Within DFT-LDA, Ca2MnCoO6 (P4/mmm) is found to have a magnetic moment of 0.48 μB per atom.
Within hybrid DFT (HSE06), BaSrHf2O6 (Fm-3m) is found to have a calculated smallest direct gap of 5.219 eV.
Within DFT (PBE), Ag$_5$Ti$_2$F$_{13}$ (C2/m) (+1% biaxial strain in the (001) plane) is found to have an energy relative to the unstrained cell of 0.583 meV/atom and a mean in-plane stress, positive in tension of 0.651 GPa.
Pb$_2$TiNbO$_6$ (P4/mmm) (at 5 GPa) was studied in DFT (PBEsol), where its density of states within about 0.2 eV of the Fermi level equals 0.228 states/eV per atom.
Within MACE-MPA-0 (machine-learned potential), ordered PtAs$_{1.75}$Sb$_{0.25}$ (R3) is found to have a bulk modulus of 129 GPa.
Within revPBE, TaWS$_4$ (P$\bar{6}$m2) is found to have a density of states within about 0.2 eV of the Fermi level of 0.386 states/eV per atom.
Within DFT (PBEsol), DyFeCo4 (P-6m2) (+1% biaxial strain in the (0001) plane) is found to have a strain normal to the (0001) plane of -0.835 %.
Within DFT (r2SCAN), Ba$_2$OTe (P3m1) is found to have a calculated band gap of 1.60 eV. Measurements on Ba2OTe (P4/nmm) find an optical gap of 3.0 eV (approximate value).
Within PBE+D3, Cd$_3$S$_2$Se (R3) is found to have an electron effective mass of 0.10 electron masses.
Within DFT (r2SCAN), naquite (FeSi) (-1.6% uniaxial strain along [111]) is found to have an energy relative to the unstrained cell of 3.860 meV/atom and a uniaxial stress, positive in tension of -7.206 GPa.
CdHgZnTe$_3$ (P3m1) was studied in PET-MAD-S 1.6 (machine-learned potential) (remark: without LO-TO splitting), where its highest zone-center phonon equals 177 cm⁻¹.
Within DFT (r2SCAN), In$_4$BP$_5$ (Cm) (+1% biaxial strain in the (001) plane) is found to have an electron effective mass of 0.31 electron masses.
TiRuPtAl (P4mm) was studied in SevenNet-l3i5 (machine-learned potential), where its shear modulus (Hill average) equals 51.87 GPa, its Young's modulus (Hill average) equals 145.2 GPa, its elastic constant C11 equals 266.6 GPa, its elastic constant C12 equals 229.2 GPa, its elastic constant C13 equals 216.8 GPa and its elastic constant C33 equals 314.4 GPa.
fluorite-type CoSi2 (Fm-3m) (+3% uniaxial strain along [111], other dimensions held) was studied in DFT-LDA, where its density of states within about 0.2 eV of the Fermi level equals 0.350 states/eV per atom, its mean Fermi velocity equals 7.310 10⁵ m/s, its energy relative to the unstrained cell equals 10.48 meV/atom and its uniaxial stress, positive in tension equals 8.890 GPa.
Within DFT (r2SCAN), vacancy-ordered double perovskite Cs$_2$PtI$_6$ (+1.2% biaxial strain in the (001) plane) is found to have an energy relative to the unstrained cell of 0.497 meV/atom and a mean in-plane stress, positive in tension of 0.159 GPa.
Cd$_2$AsCl (P3m1) (-2% uniaxial strain along [0001]) was studied in PW91 (remark: without LO-TO splitting), where its highest zone-center phonon equals 204 cm⁻¹.